{"formula": "C replacing Si at the (101) twin boundary of C54-type TiSi₂", "case": "1.24 solute atoms per nm², with a the shortest axis and c the longest", "xc": "PBEsol", "remark": "not checked against measurements", "E_seg (best site, relative to the matching site in bulk TiSi₂, negative if bound) [eV]": -1.52}